Simulation summary

rhombohedral yttrium tungsten oxide (Y6WO12) (space group #148), gap: G0W0; the Bethe-Salpeter equation (on r2SCAN's bands, from G0W0's gap); calculated photon energy of the first bright exciton (counted from G0W0's gap) 4.65 eV
Ba5Zr5Ge2S19 (space group P21); r2SCAN+rVV10; net magnetic moment 0.00 μB per atom
hexagonal cesium nickel sulfide (Cs2Ni3S4) (space group #194); HSE06; calculated band gap 2.40 eV
monoclinic NiAsP7 (space group #12), temperature: 300; Boltzmann equation in r2SCAN+rVV10; mean lattice thermal conductivity at 300 K by the Boltzmann equation in r2SCAN 22.97 W/(m K)
tetragonal indium tin iodide (In2Sn3I2) (space group #115); HSE06; calculated least direct gap 0.06 eV
trigonal SnGe2Te3 (space group #156); r2SCAN+rVV10 (remark: without LO-TO splitting); highest zone-center phonon frequency 173 cm⁻¹
LaCrO3 (space group Pnma), transition: Néel; r2SCAN fit to orders, Monte Carlo; Néel temperature by the fit to orders 207 K [experiment: Néel temperature 293 K (perovskite)]
tetragonal intermetallic NiRuIr2 (space group #139); r²SCAN; net magnetic moment 0.00 μB per atom
cubic magnesium nickel arsenide (MgNiAs) (space group #216); GGA-PBEsol; resistivity at 300 K 15.2 μΩ cm
rhombohedral Na4LiMg2AlF12 (space group #146); r²SCAN; electronic permittivity 1.89; lowest optical vibration 61 cm⁻¹; highest vibration at Γ, with the longitudinal shift 678 cm⁻¹; polar coupling factor 1/ε∞ − 1/ε0 0.427
AuSbTe (space group C2/m); r²SCAN; density 9.34 g/cm³; energy above competing phases 35 meV/atom; cohesive energy 2.85 eV/atom; states at Fermi level 0.28 per eV per atom
monoclinic beryllium tin fluoride (BeSnF4) (space group #5); HSE06; calculated band gap 5.57 eV
hexagonal yttrium rhodium silicide (YRh6Si4) (space group #187); anisotropic Eliashberg theory in PBEsol; superconducting temperature by anisotropic Eliashberg theory 0.0 K
tetragonal PbBiAsTe (space group #123); r2SCAN+rVV10; formation energy -0.08 eV per atom
hexagonal zirconium iridium sulfide (Zr5Ir3S) (space group #193); r²SCAN; volume 18.4 Å³ per atom
orthorhombic calcium telluride (CaTe3) (space group #63); r2SCAN+rVV10; formation energy -0.80 eV per atom